Computed values

Calculations on neutral Pb_S in galena (PbS) (supercell of 32 atoms, under sulfur-rich conditions) with r²SCAN (remark: doubtful: it includes the strain energy of another functional's geometry) yield an energy of formation of 4.4 eV. Calculations on a neutral C interstitial in Ni4GeSi3 (Pm) (32-atom cell, from the pure elements) with PET-OMat-S (machine-learned potential) yield an energy of formation of 2.8 eV. With PBEsol, we obtain for neutral Si_Sn (6-fold site) in Sn3Ge2SiN8 (C2/m) (relative to the pure elements, supercell of 28 atoms) (remark: doubtful) an energy of formation of -2.8 eV. Calculations on neutral Ge_W (next to 2 Ge and 8 Si) in W3MoGeSi7 (I4mm) (relative to the pure elements, supercell of 24 atoms) with r²SCAN (remark: doubtful: it includes the strain energy of another functional's geometry) yield an energy of formation of 5.7 eV. Calculations on neutral V_O (next to 2 Mg and 2 Ti) in karrooite (MgTi2O5) (relative to the pure elements, supercell of 48 atoms) with SevenNet-0 (machine-learned potential) yield an energy of formation of 4.9 eV. With PBE+D3(BJ), we obtain for neutral V_In (site 3 of 3) in In3GaSe4 (P3m1) (relative to the pure elements, supercell of 32 atoms) an energy of formation of 2.5 eV. Calculations on a neutral Mo vacancy in a sheet of WMoS4 (36-atom cell, from the pure elements) with PET-MAD-S 1.6 (machine-learned potential) yield an energy of formation of 5.9 eV. Calculations on neutral V_Al (6-fold site) in InGaAl2O6 (Cm) (relative to the pure elements, supercell of 30 atoms) with PBEsol yield an energy of formation of 12.4 eV. Calculations on a neutral Te vacancy (next to 3 Sb) in ScGe2SbTe5 (P3m1) (36-atom cell, from the pure elements) with rev-vdW-DF2 (remark: doubtful) yield an energy of formation of 1.7 eV. Calculations on a neutral H vacancy (site 2 of 4) in AlH3 (Pnnm) (48-atom cell, Al-rich) with PBEsol yield an energy of formation of 1.4 eV. With MACE-MPA-0+D3(BJ) (machine-learned potential), we obtain for a neutral Li interstitial in Ga3AlO6 (Cm) (30-atom cell, from the pure elements) an energy of formation of -0.5 eV. Calculations on neutral V_S (site 4 of 4) in PtSSe (P3m1) (relative to the pure elements, supercell of 36 atoms) with rev-vdW-DF2 (remark: doubtful: it includes the strain energy of another functional's geometry) yield an energy of formation of 2.0 eV.